Computed values

crystal & space group & case & functional & remark & result \\
\hline
HfO2 & No. 29 & F_O-Vac_O complex, charge 0, spin 1/2, on the O site with 3 Hf at a mean 2.10 Å and the O site with 4 Hf at a mean 2.18 Å, about C1 symmetry, nucleus: Hf with 5 O at 2.05 to 2.33 Å and 1 F at 2.33 Å, with the most spin & DD-PBE0 on HSE06 geometries & the electron may be partly the host's own & net spin on the atom (in its Voronoi cell) 0.237 electrons \\
elementary reaction MoCl4(ads) + SiI3(ads) → MoCl3(ads) + SiClI3(ads) on Mo/Si-terminated tetr-MoSi2(110) & - & - & harmonic transition-state theory on optB88-vdW//rev-vdW-DF2 & the same calculation in rev-vdW-DF2 missed its lab check on barriers & log10 of the forward rate constant in s⁻¹ (200 °C, per site at unit coverages) 0.4; log10 of the forward rate constant in s⁻¹ (300 °C, per site at unit coverages) 2.7; log10 of the forward rate constant in s⁻¹ (400 °C, per site at unit coverages) 4.3; log10 of the backward rate constant in s⁻¹ (300 °C, per site at unit coverages) 9.3 \\